Te₃Se (C2/m)
functional: DFT-HSE06
calculated band gap: 0.0 eV

potassium gallium sulfide KGaS₂ (C2/c)
functional: DFT-HSE06
calculated band gap: 3.8 eV

cesium potassium manganese bromide CsK₂MnBr₅ (I4/mcm)
functional: DFT-HSE06
calculated band gap: 4.8 eV

niobium oxide Nb₂O₅ (P1̄)
functional: DFT-HSE06
calculated band gap: 3.8 eV
measured: Nb2O5 (phase not stated): band gap 3.4 eV (n-type)

scandium neptunium oxide Sc₆NpO₁₂ (R3̄)
functional: DFT-r2SCAN
calculated band gap: 2.2 eV

strontium zinc beryllium fluoride SrZnBe₂F₈ (C2/m)
functional: DFT-HSE06
calculated band gap: 8.5 eV

Cu₂KIBrCl (P2₁/m)
functional: DFT-HSE06
calculated band gap: 3.4 eV

Tl2MgNpSe4 (P2/m)
functional: r2SCAN+rVV10
calculated band gap: 0.8 eV

CaRb₂P₂O₆ (R3̄m)
functional: DFT-HSE06
calculated band gap: 6.4 eV

Co₂CaGeSi (I4mm)
functional: DFT-HSE06
calculated band gap: 0.0 eV

NaCd2Zn2P3 (R-3m)
functional: DFT-HSE06
calculated band gap: 1.1 eV

calcium vanadium oxide CaV₂O₆ (C2/m)
functional: GW (G0W0 from r2SCAN)
calculated band gap: 5.1 eV

SrBiO(AsO4) (P-1)
functional: DFT-HSE06
calculated band gap: 4.6 eV

InTeS₂ (R3̄m)
functional: r2SCAN+rVV10
calculated band gap: 0.0 eV

Ti3SBr4Cl3 (P3)
functional: DFT-HSE06
calculated band gap: 2.4 eV

Zr-Au-Zn compound Zr₂AuZn₃ (Fmmm)
functional: DFT-r2SCAN
calculated band gap: 0.0 eV